Simulation summary

## Sc₄RuIr₂ in R3̄m, No. 166
r²SCAN results
ωp: 2.67 eV
root mean square (RMS) electron velocity on the Fermi surface: 3.26 ×10⁵ m/s
product of resistivity and mean free path: 24.0 ×10⁻¹⁶ Ω m²
smallest principal plasma frequency: 2.66 eV
maximum plasma frequency: 2.68 eV
product of bulk resistivity and mean free path (ρ0λ) along the optimal axis: 23.7 ×10⁻¹⁶ Ω m²

## Hf3Sn in Pm-3m
r²SCAN results
ωp: 3.61 eV
root mean square (RMS) electron velocity on the Fermi surface: 4.20 ×10⁵ m/s
product of resistivity and mean free path: 16.3 ×10⁻¹⁶ Ω m²

## YAuIn₂ in Cmcm, No. 63
r²SCAN results
ωp: 3.84 eV
root mean square (RMS) electron velocity on the Fermi surface: 5.73 ×10⁵ m/s
product of resistivity and mean free path: 21.2 ×10⁻¹⁶ Ω m²
smallest principal plasma frequency: 3.46 eV
maximum plasma frequency: 4.36 eV
product of bulk resistivity and mean free path (ρ0λ) along the optimal axis: 15.8 ×10⁻¹⁶ Ω m²

## ScMn₆P₄ in P6̄m2, No. 187
r²SCAN results
ωp: 1.66 eV
root mean square (RMS) electron velocity on the Fermi surface: 1.83 ×10⁵ m/s
product of resistivity and mean free path: 34.9 ×10⁻¹⁶ Ω m²
smallest principal plasma frequency: 1.58 eV
maximum plasma frequency: 1.81 eV
product of bulk resistivity and mean free path (ρ0λ) along the optimal axis: 28.4 ×10⁻¹⁶ Ω m²

## La₂Ir₃AlSi₄ in P4̄m2, No. 115
r²SCAN results
ωp: 4.09 eV
root mean square (RMS) electron velocity on the Fermi surface: 4.58 ×10⁵ m/s
product of resistivity and mean free path: 14.3 ×10⁻¹⁶ Ω m²
smallest principal plasma frequency: 2.28 eV
maximum plasma frequency: 4.74 eV
product of bulk resistivity and mean free path (ρ0λ) along the optimal axis: 11.0 ×10⁻¹⁶ Ω m²

## RuPt₂Al₄ in R3̄m, No. 166
r²SCAN results
ωp: 4.86 eV
root mean square (RMS) electron velocity on the Fermi surface: 7.48 ×10⁵ m/s
product of resistivity and mean free path: 16.1 ×10⁻¹⁶ Ω m²
smallest principal plasma frequency: 2.97 eV
maximum plasma frequency: 5.57 eV
product of bulk resistivity and mean free path (ρ0λ) along the optimal axis: 12.2 ×10⁻¹⁶ Ω m²

## Y4Pt3Ga in Pmm2
r²SCAN results
ωp: 3.43 eV
root mean square (RMS) electron velocity on the Fermi surface: 3.92 ×10⁵ m/s
product of resistivity and mean free path: 18.3 ×10⁻¹⁶ Ω m²
smallest principal plasma frequency: 1.93 eV
maximum plasma frequency: 4.27 eV
product of bulk resistivity and mean free path (ρ0λ) along the optimal axis: 11.4 ×10⁻¹⁶ Ω m²

## Ag4AuZn4 in I4/mmm
r²SCAN results
ωp: 8.37 eV
root mean square (RMS) electron velocity on the Fermi surface: 12.8 ×10⁵ m/s
product of resistivity and mean free path: 9.25 ×10⁻¹⁶ Ω m²
smallest principal plasma frequency: 8.22 eV
maximum plasma frequency: 8.65 eV
product of bulk resistivity and mean free path (ρ0λ) along the optimal axis: 8.45 ×10⁻¹⁶ Ω m²

## Co₂Ni₃ in R3̄m, No. 166
r²SCAN results
ωp: 7.21 eV
root mean square (RMS) electron velocity on the Fermi surface: 4.66 ×10⁵ m/s
product of resistivity and mean free path: 5.49 ×10⁻¹⁶ Ω m²
smallest principal plasma frequency: 6.09 eV
maximum plasma frequency: 7.71 eV
product of bulk resistivity and mean free path (ρ0λ) along the optimal axis: 4.44 ×10⁻¹⁶ Ω m²

## Ba2MgAl2 in C2/m
r²SCAN results
ωp: 2.13 eV
root mean square (RMS) electron velocity on the Fermi surface: 2.93 ×10⁵ m/s
product of resistivity and mean free path: 33.4 ×10⁻¹⁶ Ω m²
smallest principal plasma frequency: 1.79 eV
maximum plasma frequency: 2.30 eV
product of bulk resistivity and mean free path (ρ0λ) along the optimal axis: 28.8 ×10⁻¹⁶ Ω m²

## SmAgAs₂ in Pnma, No. 62
r²SCAN results
ωp: 2.39 eV
root mean square (RMS) electron velocity on the Fermi surface: 6.37 ×10⁵ m/s
product of resistivity and mean free path: 58.7 ×10⁻¹⁶ Ω m²
smallest principal plasma frequency: 0.72 eV
maximum plasma frequency: 3.38 eV
product of bulk resistivity and mean free path (ρ0λ) along the optimal axis: 31.6 ×10⁻¹⁶ Ω m²

## PdZn₃Al₁₂ in P4/mmm, No. 123
r²SCAN results
ωp: 8.59 eV
root mean square (RMS) electron velocity on the Fermi surface: 11.1 ×10⁵ m/s
product of resistivity and mean free path: 7.97 ×10⁻¹⁶ Ω m²
smallest principal plasma frequency: 7.25 eV
maximum plasma frequency: 9.18 eV
product of bulk resistivity and mean free path (ρ0λ) along the optimal axis: 7.22 ×10⁻¹⁶ Ω m²

## Ca₂Pd₄ZnSi₃ in P4̄m2, No. 115
r²SCAN results
ωp: 4.95 eV
root mean square (RMS) electron velocity on the Fermi surface: 6.04 ×10⁵ m/s
product of resistivity and mean free path: 12.6 ×10⁻¹⁶ Ω m²
smallest principal plasma frequency: 4.05 eV
maximum plasma frequency: 5.35 eV
product of bulk resistivity and mean free path (ρ0λ) along the optimal axis: 10.4 ×10⁻¹⁶ Ω m²

## LaIrAuSn2 in P4/nmm
r²SCAN results
ωp: 4.53 eV
root mean square (RMS) electron velocity on the Fermi surface: 6.01 ×10⁵ m/s
product of resistivity and mean free path: 15.2 ×10⁻¹⁶ Ω m²
smallest principal plasma frequency: 3.14 eV
maximum plasma frequency: 5.08 eV
product of bulk resistivity and mean free path (ρ0λ) along the optimal axis: 12.5 ×10⁻¹⁶ Ω m²

## Sr6Au2NS in P21/c
r2SCAN+rVV10 results
ωp: 1.72 eV
root mean square (RMS) electron velocity on the Fermi surface: 2.36 ×10⁵ m/s
product of resistivity and mean free path: 41.7 ×10⁻¹⁶ Ω m²
smallest principal plasma frequency: 1.59 eV
maximum plasma frequency: 1.95 eV
product of bulk resistivity and mean free path (ρ0λ) along the optimal axis: 33.1 ×10⁻¹⁶ Ω m²

## Nb₈RhSi₂Sb₄ in I4̄2m, No. 121
r²SCAN results
ωp: 2.80 eV
root mean square (RMS) electron velocity on the Fermi surface: 3.20 ×10⁵ m/s
product of resistivity and mean free path: 21.9 ×10⁻¹⁶ Ω m²
smallest principal plasma frequency: 2.78 eV
maximum plasma frequency: 2.80 eV
product of bulk resistivity and mean free path (ρ0λ) along the optimal axis: 21.8 ×10⁻¹⁶ Ω m²

## Ni₈Ga₂Si in C2/m, No. 12
r²SCAN results
ωp: 4.38 eV
root mean square (RMS) electron velocity on the Fermi surface: 3.21 ×10⁵ m/s
product of resistivity and mean free path: 9.19 ×10⁻¹⁶ Ω m²
smallest principal plasma frequency: 3.97 eV
maximum plasma frequency: 4.80 eV
product of bulk resistivity and mean free path (ρ0λ) along the optimal axis: 8.05 ×10⁻¹⁶ Ω m²

## LaRh5Sb2 in Immm
r²SCAN results
ωp: 3.52 eV
root mean square (RMS) electron velocity on the Fermi surface: 3.62 ×10⁵ m/s
product of resistivity and mean free path: 15.8 ×10⁻¹⁶ Ω m²
smallest principal plasma frequency: 3.14 eV
maximum plasma frequency: 4.10 eV
product of bulk resistivity and mean free path (ρ0λ) along the optimal axis: 12.4 ×10⁻¹⁶ Ω m²

## YZr₂Rh in P4mm, No. 99
r²SCAN results
ωp: 3.75 eV
root mean square (RMS) electron velocity on the Fermi surface: 3.63 ×10⁵ m/s
product of resistivity and mean free path: 13.4 ×10⁻¹⁶ Ω m²
smallest principal plasma frequency: 3.13 eV
maximum plasma frequency: 4.02 eV
product of bulk resistivity and mean free path (ρ0λ) along the optimal axis: 12.0 ×10⁻¹⁶ Ω m²

## Zn₃In₅ in Cmmm, No. 65
r²SCAN results
ωp: 9.43 eV
root mean square (RMS) electron velocity on the Fermi surface: 14.2 ×10⁵ m/s
product of resistivity and mean free path: 8.26 ×10⁻¹⁶ Ω m²
smallest principal plasma frequency: 9.06 eV
maximum plasma frequency: 9.70 eV
product of bulk resistivity and mean free path (ρ0λ) along the optimal axis: 7.84 ×10⁻¹⁶ Ω m²

## RhPtCu₂ in C2/m, No. 12
r²SCAN results
ωp: 5.71 eV
root mean square (RMS) electron velocity on the Fermi surface: 4.21 ×10⁵ m/s
product of resistivity and mean free path: 7.62 ×10⁻¹⁶ Ω m²
smallest principal plasma frequency: 3.88 eV
maximum plasma frequency: 6.74 eV
product of bulk resistivity and mean free path (ρ0λ) along the optimal axis: 6.01 ×10⁻¹⁶ Ω m²

## TmNiAl₄ in Cmcm, No. 63
r²SCAN results
ωp: 4.47 eV
root mean square (RMS) electron velocity on the Fermi surface: 6.22 ×10⁵ m/s
product of resistivity and mean free path: 16.5 ×10⁻¹⁶ Ω m²
smallest principal plasma frequency: 2.83 eV
maximum plasma frequency: 5.34 eV
product of bulk resistivity and mean free path (ρ0λ) along the optimal axis: 12.0 ×10⁻¹⁶ Ω m²

## LaYPd2In4 in Amm2
r²SCAN results
ωp: 3.34 eV
root mean square (RMS) electron velocity on the Fermi surface: 4.04 ×10⁵ m/s
product of resistivity and mean free path: 19.9 ×10⁻¹⁶ Ω m²
smallest principal plasma frequency: 2.84 eV
maximum plasma frequency: 3.62 eV
product of bulk resistivity and mean free path (ρ0λ) along the optimal axis: 17.9 ×10⁻¹⁶ Ω m²

## Ti₂Ag₃ in P4/nmm, No. 129
r²SCAN results
ωp: 2.92 eV
root mean square (RMS) electron velocity on the Fermi surface: 3.69 ×10⁵ m/s
product of resistivity and mean free path: 21.6 ×10⁻¹⁶ Ω m²
smallest principal plasma frequency: 1.78 eV
maximum plasma frequency: 3.34 eV
product of bulk resistivity and mean free path (ρ0λ) along the optimal axis: 16.4 ×10⁻¹⁶ Ω m²

## MnFe₃ in P6₃/mmc, No. 194
r²SCAN results
ωp: 3.03 eV
root mean square (RMS) electron velocity on the Fermi surface: 2.29 ×10⁵ m/s
product of resistivity and mean free path: 15.2 ×10⁻¹⁶ Ω m²
smallest principal plasma frequency: 2.82 eV
maximum plasma frequency: 3.42 eV
product of bulk resistivity and mean free path (ρ0λ) along the optimal axis: 11.6 ×10⁻¹⁶ Ω m²

## Sr₂SeBr₂F in Ibam, No. 72
r2SCAN+rVV10 results
ωp: 2.80 eV
root mean square (RMS) electron velocity on the Fermi surface: 7.06 ×10⁵ m/s
product of resistivity and mean free path: 72.4 ×10⁻¹⁶ Ω m²
smallest principal plasma frequency: 0.05 eV
maximum plasma frequency: 4.84 eV
product of bulk resistivity and mean free path (ρ0λ) along the optimal axis: 24.3 ×10⁻¹⁶ Ω m²

## KAg₂IrF₈ in P2/m, No. 10
r²SCAN results
ωp: 0.72 eV
root mean square (RMS) electron velocity on the Fermi surface: 1.65 ×10⁵ m/s
product of resistivity and mean free path: 166 ×10⁻¹⁶ Ω m²
smallest principal plasma frequency: 0.25 eV
maximum plasma frequency: 1.13 eV
product of bulk resistivity and mean free path (ρ0λ) along the optimal axis: 70.3 ×10⁻¹⁶ Ω m²

## KMg3In2 in Immm
r²SCAN results
ωp: 4.06 eV
root mean square (RMS) electron velocity on the Fermi surface: 5.69 ×10⁵ m/s
product of resistivity and mean free path: 18.8 ×10⁻¹⁶ Ω m²
smallest principal plasma frequency: 2.93 eV
maximum plasma frequency: 5.51 eV
product of bulk resistivity and mean free path (ρ0λ) along the optimal axis: 11.9 ×10⁻¹⁶ Ω m²

## Nb₂Co₃Ge in P6₃/mmc, No. 194
r²SCAN results
ωp: 3.07 eV
root mean square (RMS) electron velocity on the Fermi surface: 2.87 ×10⁵ m/s
product of resistivity and mean free path: 15.8 ×10⁻¹⁶ Ω m²
smallest principal plasma frequency: 2.44 eV
maximum plasma frequency: 4.05 eV
product of bulk resistivity and mean free path (ρ0λ) along the optimal axis: 9.26 ×10⁻¹⁶ Ω m²

## SrAl₂Ge₂ in I4/mmm, No. 139
r²SCAN results
ωp: 2.52 eV
root mean square (RMS) electron velocity on the Fermi surface: 6.77 ×10⁵ m/s
product of resistivity and mean free path: 53.0 ×10⁻¹⁶ Ω m²
smallest principal plasma frequency: 2.48 eV
maximum plasma frequency: 2.55 eV
product of bulk resistivity and mean free path (ρ0λ) along the optimal axis: 52.0 ×10⁻¹⁶ Ω m²

## Ta₄Nb₃ in R3̄m, No. 166
r²SCAN results
ωp: 7.71 eV
root mean square (RMS) electron velocity on the Fermi surface: 5.66 ×10⁵ m/s
product of resistivity and mean free path: 5.02 ×10⁻¹⁶ Ω m²
smallest principal plasma frequency: 7.66 eV
maximum plasma frequency: 7.81 eV
product of bulk resistivity and mean free path (ρ0λ) along the optimal axis: 5.00 ×10⁻¹⁶ Ω m²

## WCrMnGa in F4̄3m, No. 216
r²SCAN results
ωp: 2.74 eV
root mean square (RMS) electron velocity on the Fermi surface: 2.19 ×10⁵ m/s
product of resistivity and mean free path: 15.6 ×10⁻¹⁶ Ω m²
degree of transport spin polarisation: -99 %